First-principles data

At the DFT-r2SCAN level, B2 OsSi shows a magnetic moment of 0.00 μB/atom.
At the DFT-r2SCAN level, PtIrTeSe3 (P2/m) shows a magnetic moment of 0.00 μB/atom.
At the r2SCAN0 level, Sr3Al2Si3O12 (Ia-3d) shows a magnetic moment of 0.00 μB/atom.
According to r2SCAN+rVV10, Tl4BaTe3 (I4/mcm) has a magnetic moment of 0.00 μB/atom.
At the r2SCAN+rVV10 level, Ag2Zn2Se3 (I-4m2) shows a magnetic moment of 0.00 μB/atom.
According to r2SCAN+rVV10, TlBi2AuTe4 (R-3m) has a magnetic moment of 0.00 μB/atom.
According to r2SCAN+rVV10, GeNb2O6 (C2/c) has a magnetic moment of 0.00 μB/atom.
At the DFT-r2SCAN level, LiAg2SbSeS3 (P1) shows a magnetic moment of 0.00 μB/atom.
At the DFT-HSE06 level, chalcopyrite MgSiP2 (I-42d) shows a magnetic moment of 0.00 μB/atom.
At the DFT-r2SCAN level, CoAlSi6 (R-3) shows a magnetic moment of 0.00 μB/atom.
At the r2SCAN+U level, CsNiO2 (P-1) shows a magnetic moment of 0.00 μB/atom.
At the DFT-r2SCAN level, Li3Mg2In3 (P-4m2) shows a magnetic moment of 0.00 μB/atom.
At the r2SCAN+rVV10 level, ScHf3Zr2CuTe2 (Amm2) shows a magnetic moment of 0.00 μB/atom.
According to DFT-HSE06, BeCdSi2P4 (I-4) has a magnetic moment of 0.00 μB/atom.
At the r2SCAN+U level, CuPdPt2O7 (Cmmm) shows a magnetic moment of 0.00 μB/atom.
At the DFT-r2SCAN level, Ru2B3 (P63/mmc) shows a magnetic moment of 0.00 μB/atom.
At the DFT-r2SCAN level, Mg2AuIn (P4/mmm) shows a magnetic moment of 0.00 μB/atom.
According to DFT-r2SCAN, Ca2Mg(CO3)3 (C2) has a magnetic moment of 0.00 μB/atom.
At the r2SCAN+rVV10 level, CaPt3S4 (Pm-3n) shows a magnetic moment of 0.00 μB/atom.
According to DFT-r2SCAN, LiCu2Mn6Te9 (Pmmn) has a magnetic moment of 0.00 μB/atom.
At the DFT-r2SCAN level, Co7ZnB4 (Pmm2) (remark: the magnetic order is undecided) shows a magnetic moment of 0.16 μB/atom.
According to DFT-r2SCAN, Be2SiO4 (I-4) has a magnetic moment of 0.00 μB/atom.
At the DFT-r2SCAN level, Y3InRh4O12 (Pmc21) shows a magnetic moment of 0.00 μB/atom.
According to DFT-r2SCAN, Hf4Pd5Sn4 (P-43m) has a magnetic moment of 0.00 μB/atom.